First-principles data

[MACE-MPA-0 (machine-learned potential)] GaInHf8C4Te2 (Imm2, no. 44): Hill-averaged shear modulus G_H = 86.03 GPa, Young's modulus (Voigt–Reuss–Hill average) = 217.7 GPa, max. Γ phonon freq. (computed cell) = 488.0 cm^-1, energy of mixing ΔE_mix (reference states: Hf4GaC2Te and Hf4InC2Te, both in space group P-6m2) = 8.313 meV per atom, polycrystalline Poisson's ratio ν (Hill average) = 0.266, longitudinal wave velocity of the polycrystalline aggregate = 4.846 km/s
[AM05] InBi (P-6m2), (11-20) surface, 5.1 Å film: work function φ = 3.44 eV